DFT results

Task: estimate the LDA (VWN) result for Ni at the Pt position (next to 2 Cu and 10 Pt) in Pt8Cu (I4/mmm) (12.5% Ni-doped).
Answer: D(E) averaged from about 0.4 eV below to about 0.4 eV above E_F 1.437 states/eV per atom and maximum atom-resolved spin moment 0.000 Bohr magnetons

Task: estimate the r2SCAN+SOC result for IrRhIn2 (P4/mmm).
Answer: D(E) averaged from about 0.4 eV below to about 0.4 eV above E_F 0.408 states/eV per atom

Task: estimate the HSE result for a neutral H vacancy defect in Ni2H (P-3m1) (supercell of 27 atoms) (remark: doubtful: the cells may be in different spin or electronic states, so their differences needn't come from the stated change).
Answer: D(E) averaged from about 0.4 eV below to about 0.4 eV above E_F 0.215 states/eV per atom, spin polarization ratio near the Fermi energy -29.39 %, net magnetic moment of the simulation cell (spin only) 12.85 Bohr magnetons and maximum atom-resolved spin moment 0.844 Bohr magnetons

Q: What does HSE give for S substituting for O in rutile WO2 (P42/mnm) (12.5% S) (remark: doubtful: the cells may differ in a second way, such as a distortion that only some of them made, so their differences needn't come from the stated change)?
A: The D(E) averaged from about 0.4 eV below to about 0.4 eV above E_F is 0.193 states/eV per atom.

Task: estimate the r2SCAN+SOC result for a neutral Al vacancy (next to 6 Al, 4 Ti and 2 Zr) in ZrTi2Al5 (C2/m) (32-atom cell).
Answer: D(E) averaged from about 0.4 eV below to about 0.4 eV above E_F 0.522 states/eV per atom

Task: estimate the HSE result for Y2Sc2CdIn11 (Cm) (far pair).
Answer: D(E) averaged from about 0.4 eV below to about 0.4 eV above E_F 0.365 states/eV per atom

Q: What does r²SCAN give for ZrInSeS (R3m)?
A: The D(E) averaged from about 0.4 eV below to about 0.4 eV above E_F is 0.410 states/eV per atom.

Q: What does r²SCAN give for In at the Al position in CaMgPt2Al2 (P-3m1) (substituted fraction x = 1/12)?
A: The D(E) averaged from about 0.4 eV below to about 0.4 eV above E_F is 0.351 states/eV per atom.

Q: What does GGA-PBEsol give for Cd at the Au position (site 2 of 2) in TaAu4 (C2/m) (substituted fraction x = 1/24)?
A: The D(E) averaged from about 0.4 eV below to about 0.4 eV above E_F is 0.651 states/eV per atom.

Q: What does r2SCAN+rVV10 give for VW2Si6 (I4/mmm)?
A: The D(E) averaged from about 0.4 eV below to about 0.4 eV above E_F is 0.241 states/eV per atom.

Q: What does HSE06+D3(BJ) give for P substituting for C in Ta2CSeTe (P3m1) (1 in 7)?
A: The D(E) averaged from about 0.4 eV below to about 0.4 eV above E_F is 0.200 states/eV per atom.

Q: What does GGA-PBEsol give for a neutral Ti vacancy in TiTaCr4 (F-43m) (24-atom cell)?
A: The D(E) averaged from about 0.4 eV below to about 0.4 eV above E_F is 0.798 states/eV per atom.

Q: What does LAK give for As at the Ti position (site 2 of 2) in Ni3Ti-type TiPd3 (25% As-doped)?
A: The D(E) averaged from about 0.4 eV below to about 0.4 eV above E_F is 0.510 states/eV per atom.

Task: estimate the GGA-PBEsol result for Si at the Ga position in Hf4ZnGa (P4/mcc) (substituted fraction x = 1/4).
Answer: D(E) averaged from about 0.4 eV below to about 0.4 eV above E_F 1.001 states/eV per atom

Task: estimate the TPSS result for RuFe2Al3 (P4/mmm).
Answer: D(E) averaged from about 0.4 eV below to about 0.4 eV above E_F 0.780 states/eV per atom, spin polarization ratio near the Fermi energy -47.09 % and maximum atom-resolved spin moment 1.606 Bohr magnetons

Q: What does HSE give for Ti3Ir2RhIn3 (P-62m) (remark: doubtful: the average over energy may be far from the value at the Fermi level itself, and can even change the other way)?
A: The D(E) averaged from about 0.4 eV below to about 0.4 eV above E_F is 0.202 states/eV per atom.

Task: estimate the GGA-PBEsol result for Pd at the Co position in CoAu2AgIn (P3m1) (substituted fraction x = 1/6).
Answer: D(E) averaged from about 0.4 eV below to about 0.4 eV above E_F 0.742 states/eV per atom, spin polarization ratio near the Fermi energy -47.97 %, net magnetic moment of the simulation cell (spin only) 7.009 Bohr magnetons and maximum atom-resolved spin moment 1.420 Bohr magnetons

Task: estimate the HSE result for Co at the Cu position in BaCu2Ga5 (Immm) (substituted fraction x = 1/8).
Answer: D(E) averaged from about 0.4 eV below to about 0.4 eV above E_F 0.285 states/eV per atom

Q: What does r2SCAN+D3(BJ)-ATM give for a neutral Ru vacancy defect (next to 5 Pt and 7 Ru) in Ru5Pt3 (Cmm2) (supercell of 32 atoms)?
A: The D(E) averaged from about 0.4 eV below to about 0.4 eV above E_F is 1.124 states/eV per atom.

Q: What does GGA-PBEsol give for neutral In on the La site in LaYInGa (P4mm) (supercell of 32 atoms)?
A: The D(E) averaged from about 0.4 eV below to about 0.4 eV above E_F is 0.627 states/eV per atom.

Q: What does WC give for Lu at the Zr position in ScZrF6 (Fm-3m) (substituted fraction x = 1/4)?
A: The D(E) averaged from about 0.4 eV below to about 0.4 eV above E_F is 0.519 states/eV per atom.

Task: estimate the r2SCAN+rVV10 result for W2STe3 (Pm).
Answer: D(E) averaged from about 0.4 eV below to about 0.4 eV above E_F 0.216 states/eV per atom

As measured, V2O3 (R-3c) has an ordered moment of 1.2 μB (for V).
Task: estimate the r²SCAN result for corundum-type V2O3 (R-3c).
Answer: D(E) averaged from about 0.4 eV below to about 0.4 eV above E_F 0.483 states/eV per atom, spin polarization ratio near the Fermi energy 99.28 % and maximum atom-resolved spin moment 1.903 Bohr magnetons

Task: estimate the WC result for a neutral Mo-on-V antisite (next to 8 Mo and 6 V) in V3Mo2Pd (P4/mmm) (24-atom cell).
Answer: D(E) averaged from about 0.4 eV below to about 0.4 eV above E_F 1.036 states/eV per atom

Task: estimate the GGA-PBEsol result for Ge at the Si position in Ti3SiN2 (P6_3/mmc) (substituted fraction x = 1/8).
Answer: D(E) averaged from about 0.4 eV below to about 0.4 eV above E_F 0.394 states/eV per atom

Q: What does BEEF-vdW give for Pd at the Co position (site 4 of 7) in IrCo6 (P-6m2) (8.33% Pd-doped)?
A: The D(E) averaged from about 0.4 eV below to about 0.4 eV above E_F is 1.061 states/eV per atom, the spin polarization ratio near the Fermi energy is -37.32 %, the net magnetic moment of the simulation cell (spin only) is 18.83 Bohr magnetons and the maximum atom-resolved spin moment is 1.767 Bohr magnetons.

Task: estimate the rVV10 result for ordered HfS0.25Se0.25Te1.5 (Pm).
Answer: D(E) averaged from about 0.4 eV below to about 0.4 eV above E_F 0.382 states/eV per atom, G_Hill 15.84 GPa, Hill-averaged Young's modulus 41.13 GPa and ν_VRH 0.298

Q: What does DFT-LDA give for Co at the In position (site 1 of 2) in In3Te4 (R-3m) (substituted fraction x = 1/12)?
A: The D(E) averaged from about 0.4 eV below to about 0.4 eV above E_F is 0.375 states/eV per atom.

Task: estimate the GGA-PBEsol result for a neutral Nb-on-Rh antisite in NbRhCo2 (P4/mmm) (32-atom cell).
Answer: D(E) averaged from about 0.4 eV below to about 0.4 eV above E_F 0.941 states/eV per atom

Task: estimate the r²SCAN result for a neutral Si vacancy defect (site 6 of 6) in ordered Sn0.25Si0.75 (P3m1) (supercell of 32 atoms).
Answer: D(E) averaged from about 0.4 eV below to about 0.4 eV above E_F 0.176 states/eV per atom

Q: What does GGA-PBEsol give for Zr at the Ba position in Ba2Mg3Ag (R-3m) (substituted fraction x = 1/8)?
A: The D(E) averaged from about 0.4 eV below to about 0.4 eV above E_F is 0.897 states/eV per atom.

Task: estimate the HSE result for In at the Sn position (site 2 of 3) in Sn5Te7 (P-3m1) (substituted fraction x = 1/15).
Answer: D(E) averaged from about 0.4 eV below to about 0.4 eV above E_F 0.406 states/eV per atom